formula  symmetry  functional  hyperbolic window width [eV]  avg. Im ε_inter for λ from 800 to 2500 nm
orthorhombic O₂ZnZr₄  Cmcm, No. 63  DFT (r2SCAN)  0.00  38